Calculated properties

At the r2SCAN meta-GGA level, wurtzite AlN with Zn on 8.33% of the cation sites and Hf on 8.33% of the cation sites ((0001) film at +3% biaxial strain, one quasi-random Al40Zn4Hf4N48 cell, uniform polarization reversal through the layered hexagonal structure) (remark: the same calculation in r2SCAN+rVV10 missed its lab check; real films switch at far lower fields) shows an intrinsic coercive field from the path's steepest slope (forward) of 19.2 MV/cm and an intrinsic coercive field from the path's steepest slope (backward) of 19.5 MV/cm.
According to r²SCAN+rVV10, Pca2₁ HfO2 with 6.25% Sc on cation sites, compensated by vacancies on 1.56% of O sites (uniform cation-plane-crossing switching path through Pbcm (oxygen crosses), (001) film, ε_biax = +2%, one quasirandom Hf30Sc2O63 cell) (remark: this method missed its lab check; real films switch at far lower fields) has an intrinsic coercive field from the path's steepest slope (forward) of 17.6 MV/cm and an intrinsic coercive field from the path's steepest slope (backward) of 17.3 MV/cm.
According to r2SCAN meta-GGA, Ga-doped wurtzite Zn0.67Mg0.33O with Ga on 8.33% of cation sites and charge-compensating vacancies on 4.17% of cation sites (stress-free, single Zn26Mg16Ga4O48 special quasirandom structure, collective polarization reversal through the hexagonal-BN-like intermediate) (remark: the same calculation in r2SCAN+rVV10 missed its lab check; real films switch at far lower fields) has an intrinsic coercive field from the path's steepest slope (forward) of 7.3 MV/cm and an intrinsic coercive field from the path's steepest slope (backward) of 5.8 MV/cm.
According to DFT-LDA, Zn/O co-substituted wurtzite Al0.67Sc0.33N (8.33% of cation sites Zn, 8.33% of anion sites O) (stress-free, single Al28Sc16Zn4N44O4 special quasirandom structure, collective polarization reversal through the hexagonal-BN-like intermediate) (remark: the same calculation in r2SCAN+rVV10 missed its lab check; real films switch at far lower fields) has an intrinsic coercive field from the path's steepest slope (forward) of 8.6 MV/cm and an intrinsic coercive field from the path's steepest slope (backward) of 7.3 MV/cm.
At the DFT-LDA level, Sc,V-codoped polar orthorhombic HfO2 (Pca2₁) with 3.12% Sc and 3.12% V on the cation sites (zero stress, single Hf30ScVO64 SQS, homogeneous polarization switching via Pbcm, O ions crossing the cation planes) (remark: the same calculation in r2SCAN+rVV10 missed its lab check; real films switch at far lower fields) shows an intrinsic coercive field from the path's steepest slope (forward) of 17.0 MV/cm and an intrinsic coercive field from the path's steepest slope (backward) of 17.2 MV/cm.
According to r2SCAN meta-GGA, wurtzite Al0.67Sc0.33N with Mg on 4.17% of the cation sites and Hf on 4.17% of the cation sites (stress-free, one quasi-random Al28Sc16Hf2Mg2N48 cell, uniform polarization reversal through the layered hexagonal structure) (remark: the same calculation in r2SCAN+rVV10 missed its lab check; probably an upper bound; real films switch at far lower fields) has an intrinsic coercive field from the path's steepest slope (forward) of 10.1 MV/cm and an intrinsic coercive field from the path's steepest slope (backward) of 9.0 MV/cm.
According to r2SCAN meta-GGA, Sn-alloyed polar Pca2₁ Hf0.5Zr0.5O2 with Sn on 6.25% of cation sites (uniform cation-plane-crossing switching path through Pbcm (oxygen crosses), (111) film, ε_biax = 0%, one quasirandom Hf15Zr15Sn2O64 cell) (remark: the same calculation in r2SCAN+rVV10 missed its lab check; real films switch at far lower fields) has an intrinsic coercive field from the path's steepest slope (forward) of 15.8 MV/cm and an intrinsic coercive field from the path's steepest slope (backward) of 16.3 MV/cm.
According to r2SCAN meta-GGA, Pca2₁ Hf0.5Zr0.5O2 with 3.12% Sr on cation sites, compensated by vacancies on 1.56% of O sites (uniform cation-plane-crossing switching path through Pbcm (oxygen crosses), (111) film, ε_biax = -2%, one quasirandom Zr16Hf15SrO63 cell) (remark: the same calculation in r2SCAN+rVV10 missed its lab check; real films switch at far lower fields) has an intrinsic coercive field from the path's steepest slope (forward) of 16.7 MV/cm and an intrinsic coercive field from the path's steepest slope (backward) of 19.2 MV/cm.
At the r2SCAN meta-GGA level, substoichiometric polar Pca2_1 Hf0.5Zr0.5O2 with uncompensated oxygen vacancies occupying 1.56% of the O sublattice (+2% biaxially strained (001) film, disorder represented by a single Hf16Zr16O63 SQS, concerted polarization flip, polar and spacer layers exchanging roles) (remark: the same calculation in r2SCAN+rVV10 missed its lab check; real films switch at far lower fields) shows an intrinsic coercive field from the path's steepest slope (forward) of 26.9 MV/cm and an intrinsic coercive field from the path's steepest slope (backward) of 21.9 MV/cm.
According to r²SCAN+rVV10, polar orthorhombic (Pca21) ZrO2 with Sr on 3.12% of the cation sites and W on 3.12% of the cation sites (stress-free, one quasi-random Zr30SrWO64 cell, uniform polarization reversal with oxygen crossing the cation planes, through Pbcm) (remark: this method missed its lab check; real films switch at far lower fields) has an intrinsic coercive field from the path's steepest slope (forward) of 14.0 MV/cm and an intrinsic coercive field from the path's steepest slope (backward) of 15.0 MV/cm.
According to DFT (PBEsol), wurtzite AlN with 16.7% Mg and 16.7% Hf on the cation sublattice ((0001) thin film, in-plane biaxial strain -2%, one Al32Mg8Hf8N48 quasirandom supercell, homogeneous ferroelectric switching along the path through the planar h-BN-like configuration) (remark: the same calculation in r2SCAN+rVV10 missed its lab check; real films switch at far lower fields) has an intrinsic coercive field from the path's steepest slope (forward) of 30.2 MV/cm and an intrinsic coercive field from the path's steepest slope (backward) of 29.8 MV/cm.
At the DFT-LDA level, Pca2₁ Hf0.5Zr0.5O2 with 3.12% Ba on cation sites, compensated by vacancies on 1.56% of O sites (0% biaxially strained (111) film, disorder represented by a single Zr16Hf15BaO63 SQS, concerted polarization flip, polar and spacer layers exchanging roles) (remark: the same calculation in r2SCAN+rVV10 missed its lab check; real films switch at far lower fields) shows an intrinsic coercive field from the path's steepest slope (forward) of 11.7 MV/cm and an intrinsic coercive field from the path's steepest slope (backward) of 9.4 MV/cm.
At the r²SCAN+rVV10 level, Dy-substituted wurtzite AlN (25% cation-site substitution) (stress-free, single Al36Dy12N48 special quasirandom structure, collective polarization reversal through the hexagonal-BN-like intermediate) (remark: this method missed its lab check; real films switch at far lower fields) shows an intrinsic coercive field from the path's steepest slope (forward) of 28.4 MV/cm and an intrinsic coercive field from the path's steepest slope (backward) of 26.0 MV/cm.
According to DFT (PBEsol), Pca2₁ ZrO2 with 6.25% Tm on cation sites, compensated by vacancies on 1.56% of O sites (zero stress, single Zr30Tm2O63 SQS, homogeneous polarization switching via the tetragonal phase) (remark: the same calculation in r2SCAN+rVV10 missed its lab check; real films switch at far lower fields) has an intrinsic coercive field from the path's steepest slope (forward) of 7.5 MV/cm and an intrinsic coercive field from the path's steepest slope (backward) of 6.3 MV/cm.
According to DFT-LDA, Mg,Ta-codoped polar orthorhombic HfO2 (Pca2₁) with 3.12% Mg and 6.25% Ta on the cation sites (mechanically free, single SQS configuration Hf29Ta2MgO64, uniform polarization flip, spacer layers turn polar and polar layers turn into spacers) (remark: the same calculation in r2SCAN+rVV10 missed its lab check; real films switch at far lower fields) has an intrinsic coercive field from the path's steepest slope (forward) of 19.2 MV/cm and an intrinsic coercive field from the path's steepest slope (backward) of 18.8 MV/cm.
At the r2SCAN meta-GGA level, wurtzite GaN with 8.33% Mg and 8.33% Si on the cation sublattice ((0001) thin film, in-plane biaxial strain 0%, one Ga40Mg4Si4N48 quasirandom supercell, homogeneous ferroelectric switching along the path through the planar h-BN-like configuration) (remark: the same calculation in r2SCAN+rVV10 missed its lab check; real films switch at far lower fields) shows an intrinsic coercive field from the path's steepest slope (forward) of 43.7 MV/cm and an intrinsic coercive field from the path's steepest slope (backward) of 42.9 MV/cm.